With r2SCAN, we obtain for Co2Pt in Cmcm, no. 63 (uudd state) a net magnetic moment of 0.00 μB/atom.
With r2SCAN, we obtain for Fe4Ni5Pt in Amm2, no. 38 a net magnetic moment of 1.53 μB/atom.